First-principles data

At the r2SCAN+rVV10 level, the band of the Ru-O stretch of O bonded to Mo and Ru (one mode per cell) at the reacting site after the step MoO2Cl2 → MoO2Cl* + Cl* on p(2×2)-O on Ru(0001) at a quarter monolayer in hcp hollows (cell area 1.0 nm²) (remark: not checked against measurements; the product may have lower forms) shows an I_IR per cell (E ⊥ surface) of 0.9 km/mol.
According to rev-vdW-DF2, the band of the antisymmetric N-H stretch of weakly hydrogen-bonded NH2 bonded to Si (2 modes per cell) at the reacting site after the step N-MoF5* + NH3 → N-MoF4(NH2)* + HF (earlier: MoF6 binds at N-H and loses F as HF; one surface proton had also moved) on β-Si3N4(0001) covered with NH2 (6.0 nm⁻²) and NH (6.0 nm⁻²) (cell area 1.5 nm²) (remark: not checked against measurements; the product may have lower forms) has an I_IR per cell (E ⊥ surface) of 8.7 km/mol.